Calculated properties

formula  functional  remark  result
BeSe(100) on BeO(10-10)  r²SCAN+rVV10  -  work of separation 0.76 J/m²; shortest distance across 1.60 Å; interface dipole 1.65 eV
Th(110) on LaCuOSe(100)  r²SCAN+rVV10  -  shortest distance across 2.20 Å; interface dipole 0.46 eV
P2Zn2O7 in contact with 4H-SiC  r²SCAN with hybrid band edges  a learned potential made the glass; this method failed a lab check: barrier for electrons  electron barrier 1.864 eV
Pnma TiSi(110) on Pm-3m BaSnO3(110)  r²SCAN+rVV10  this method failed a lab check: work of separation  work of separation 2.33 J/m²
NbB(111) contact to hexagonal Si3N4(10-10)  r²SCAN+rVV10 with HSE06 band edges  this method failed a lab check: a barrier's change between two metals on one substrate  electron barrier 2.87 eV; hole barrier 2.92 eV
NiBi2 on 6H-SiC(0001)  DFT-r2SCAN  -  interface energy 1.08 J/m²
TiN/AlP(110) Schottky junction  DFT-r2SCAN  -  interface energy 2.17 J/m²
WC(10-10) contact to monoclinic HfO2(11-1)  r²SCAN+rVV10 with HSE06 band edges  this method failed a lab check: a barrier's change between two metals on one substrate  electron barrier 2.92 eV; hole barrier 2.75 eV
I4/mmm Ca4Bi2O(001) on Cmc21 K2S3(010)  r²SCAN+rVV10 with HSE06 band edges  -  valence offset (film less substrate) 2.01 eV; conduction offset (film less substrate) 0.56 eV
W2C(010) on KO(111)  r²SCAN+rVV10  this method failed a lab check: work of separation  work of separation 0.64 J/m²
tetragonal GeO2(100) grown on Cu2CdGeTe4(001)  r²SCAN+rVV10 with HSE06 band edges  -  valence offset (film less substrate) -3.76 eV; conduction offset (film less substrate) -0.54 eV
Ba2Nb5O9(001) on YSe(100)  r²SCAN+rVV10  -  work of separation 1.71 J/m²; shortest distance across 2.42 Å; contact potential 0.12 eV
La0.7Si0.3ON0.43 in contact with GaN  r²SCAN with hybrid band edges  a learned potential made the glass; this method failed a lab check: barrier for electrons  electron barrier 1.706 eV
film of Li(110) on LaScO3(001)  r²SCAN+rVV10  -  spacing 1.43 Å
Pmc21 AlInN2(110) [wurtzite (10-10)] on R-3m TlErS2(0001)  r²SCAN+rVV10  -  work of separation 0.36 J/m²; shortest distance across 2.96 Å; interface dipole 0.17 eV
single-layer GaSe contacted by VS2  r²SCAN+rVV10  -  unrelaxed work of separation 0.261 J/m²; spacing 3.381 Å; work function of the contact 5.684 eV; change of vacuum level on adding the sheet -0.335 eV
ZnSe(111)A grown on SrZn2P2(0001)  r²SCAN+rVV10 with HSE06 band edges  -  valence offset (film less substrate) -0.67 eV; conduction offset (film less substrate) 0.22 eV
LiB3O5(100) on RbHoS2(10-14)  r²SCAN+rVV10  -  work of separation 0.54 J/m²; shortest distance across 2.23 Å; interface dipole -1.41 eV
film of Ce(001) on YF3(001)  r²SCAN+rVV10  -  spacing 2.06 Å
IrSi(101) on AlInN2(010) [wurtzite (10-10)]  r²SCAN+rVV10  this method failed a lab check: work of separation  work of separation 2.40 J/m²
Hf3Te2(001) on La2Zr2O7(110)  r²SCAN+rVV10  -  shortest distance across 3.36 Å; interface dipole -0.09 eV
Nb5Se4(110) on Ba2ZrS4(001)  r²SCAN+rVV10  this method failed a lab check: work of separation  work of separation 0.72 J/m²
amorphous Sn0.8Ta0.2O2.1 on GaN  r²SCAN with hybrid band edges  a learned potential made the glass; this method failed a lab check: barrier for electrons  electron barrier -0.518 eV
Al2O3 with a crystalline Mo3ScN4 metal gate, interfacial oxygen 7 nm⁻²  DFT-r2SCAN  a learned potential made the glass; this method failed its lab check  effective work function 5.786 eV